Calculated properties

Within r²SCAN molecular dynamics, a knocked-on carbon atom in SiC in F-43m, no. 216 (184-atom simulation box at 0 K, one trajectory at recoil energy 39.1 eV, 4 bonded Si neighbours, knock-on along [0.32 -0.48 1] at 26° to the direction towards one of them, Si atom 1.7 Å forward along the recoil axis and 0.8 Å off it) is found to have a kinetic energy of the struck atom (at 2.25 fs) of 33.49 eV, a kinetic energy of the struck atom (at 3.16 fs) of 27.09 eV, a kinetic energy of the struck atom (at 5.16 fs) of 16.03 eV, a kinetic energy of the struck atom (at 7.05 fs) of 18.08 eV, a kinetic energy of the struck atom (at 10.97 fs) of 16.45 eV and a kinetic energy of the struck atom (at 15.82 fs) of 10.71 eV.

Within r²SCAN molecular dynamics, a knocked-on nitrogen atom in Si3N4 (β-Si3N4, 182-atom supercell, T = 0 K, single 24.8 eV recoil event, site not on a 3-fold axis, coordinated by 3 Si, initial velocity ≈3° from [11-20] and 60° from the vector to a bonded atom, N lying 2.5 Å along and 1.4 Å off the recoil line) is found to have a kinetic energy of the struck atom (at 26.78 fs) of 4.08 eV, a kinetic energy of the struck atom (at 39.28 fs) of 1.35 eV, a kinetic energy of the struck atom (at 58.03 fs) of 1.64 eV, a kinetic energy of the struck atom (at 86.48 fs) of 0.14 eV, a kinetic energy of the struck atom (at 129.68 fs) of 0.22 eV and a kinetic energy of the struck atom (at 197.01 fs) of 0.11 eV.